## sinoite (disilicon dinitride oxide), C at the N position (CN), charge 0, spin 1/2, about C1 symmetry, nucleus: Si with 1 O at 1.63 Å, 2 N at 1.72 to 1.73 Å and 1 C at 1.80 Å, 1.8 Å from the atom with the most spin, mean of 2 alike
HSE06 hybrid DFT results
remark: the isotropic part lacks core polarization
smallest-magnitude principal value of the ²⁹Si hyperfine tensor: 34.8 MHz
median-magnitude eigenvalue of A(²⁹Si): 37.3 MHz
²⁹Si A-tensor eigenvalue of greatest magnitude: 39.0 MHz

## amorphous Ga2O3, O vacancy holding one H (charge 0; as H on metal; the missing O was bonded to 3 Ga; nearest metals Ga at 1.6 Å, Ga at 2.0 Å, Ga at 2.1 Å, Ga at 3.3 Å and Ga at 3.4 Å)
HSE06 on r2SCAN geometries results
remark: not checked against measurements; a learned potential made the glass; this form is never the stable one in HSE06
second-moment width √M$_{2}$ of the full In, Ga and H ESR hyperfine envelope: 83.2 mT
square root of the second central moment of the full EPR spectrum due to In, Ga and H hyperfine interactions without the nucleus contributing most: 38.5 mT
participation ratio (PR) of the spin density as a fraction of a roughly 180-atom cell: 0.045

## bare RuAl (110) substrate, surface Ru atom (bonded to 6 Al and 4 Ru, and to Si of the adsorbate; 0.1 Å above the adsorbate-free surface's top heavy atom; one of 2 alike) beside intact adsorbed SiH2, coverage = 1.00/nm2
r2SCAN+rVV10 results
remark: at best metastable, as a reacted form is lower
shortest Ru-Al bond distance: 2.58 Å
maximum bond distance r$_{max}$(Ru–Al): 2.64 Å
min. Ru-Ru bond distance: 2.84 Å
max. Ru-Ru bond distance: 3.12 Å
Ru–Si bond length to the adsorbate: 2.39 Å

## amorphous Si3N4 with 4.3 NH2 and 4.3 NH per nm², reaction [C2H3O2]* + Mo(NMe2)4 → NMe2* + [C2H3O2]Mo(NMe2)3 (Mo(NMe2)4 = tetrakis(dimethylamido)molybdenum) at a full inhibitor layer of acetic acid (bound by AcOH + NH2* → C2H3O2* + NH3; 4.3 per nm²), 1.16 nm² cell
r2SCAN+rVV10 results
remark: not checked against measurements; its edge-sharing tetrahedra may be unusually reactive; one patch of a glass that a learned potential made; the slab has a lower form
ΔE‡ relative to the separated reactants: 1.70 eV
activation energy E$_{a}$ referenced to the adsorbed state: 2.39 eV
reaction energy to the adsorbed products, relative to the separated reactants: -0.38 eV
reaction energy between isolated reactants and isolated products: 0.34 eV

## P-doped 4H-SiC (P6₃mc, 1.56% of Si sites substituted, 7.6×10²⁰ cm⁻³), periodically repeated neutral dopants, k site coordinated by 4 C, r2SCAN lattice constants of the pristine host, site symmetry 3m, no SOC
LAK on r2SCAN geometries results
remark: the same calculation in HSE06 missed its lab check; another form is close in energy, and other methods may prefer it
rigid-band optical mass m*$_{opt}$ along c of the undoped crystal at matched electron density: 0.566 m0
optical effective mass perpendicular to the c axis (undoped host, rigid bands, same electron concentration): 0.388 m0

## bare W(110), reaction MoCl5 → MoCl4* + Cl* at a full inhibitor layer of (dimethylamino)dimethyl(octyl)silane (bound by SiMe2(nOct)(NMe2) → SiC11H26N* + CH3*; 1.3 per nm²), less one molecule per cell,, 1.48 nm² cell
r2SCAN+rVV10 results
remark: not checked against measurements; other bonds change too; the inhibitors move aside, over an unknown barrier
reaction energy to the adsorbed products, relative to the separated reactants: -7.02 eV

## monoclinic hafnium dioxide, complex of a vacant Hf site and H in an interstitial position (Va$_\text{Hf}$–H$_\text{i}$), charge -3, atom: O with 3 Hf at 2.03 to 2.15 Å, 2.4 Å from the defect
r2SCAN meta-GGA results
ground-state Bader charge of O: -1.30 e
O Bader charge variation ΔQ with respect to the perfect lattice: 0.05 e

## bixbyite scandium(III) oxide, S at the O position (SO), Δμ$_{i}$ = 0 for all elements, relative to the elemental phases
r2SCAN with HSE06 band edges results
remark: not checked against measurements
E$_{form}$ (E$_{F}$ at midgap): 4.78 eV
energetically most favorable charge state, Fermi level halfway between VBM and CBM: 0.00 e